According to PBEsol on HSE06 geometries, a potassium substitutional on gallium in hexagonal gallium nitride (charge 0, spin 1, about Cs symmetry, nucleus: Ga with 4 N at 1.92 to 1.94 Å, 1.94 Å from the atom with the most spin, mean of 2 alike) (remark: the isotropic part lacks core polarization) has an A_iso(⁶⁹Ga) of -33.3 MHz and a Ga-69 dipolar hyperfine constant A_dip (A∥ = A_iso + 2A_dip) of -0.57 MHz.